DFT results

monoclinic NaMg₂InSe₃S (Cm, monoclinic) by r2SCAN → highest zone-centre vibration of the computed cell 318.3 cm⁻¹, energy of mixing from NaMg2InSe4 and NaMg2InS4 in the I-42m structure 1.837 meV/atom
In3Se (R-3m) by HSE06 → calculated band gap 0.00 eV
EuMg2Au (Cmcm) by r2SCAN → volume 24.7 Å³ per atom
Ta3Mo5 (Im-3m), on the lattice of V3Mo5 by r2SCAN → density of states within about 0.2 eV of the Fermi level 0.434 states/eV per atom
orthorhombic YRuO₃ (Pnma, orthorhombic), (010) plane strained biaxially by +2.4%, remaining dimensions unchanged by PBEsol (remark: without LO-TO splitting) → highest zone-center phonon frequency 562 cm⁻¹
rhombohedral Cd₂Zn₃O₅ (R3m, rhombohedral) by r2SCAN → lowest optical phonon at the zone centre (negative if imaginary) 27.57 cm⁻¹
orthorhombic TiAgZnGa (Pmmm, orthorhombic) by PBEsol → lowest optical phonon at the zone centre (negative if imaginary) 96.61 cm⁻¹
BiAsSe (C2/m), at 2 GPa by HSE06+D3(BJ) → volume 25.0 Å³ per atom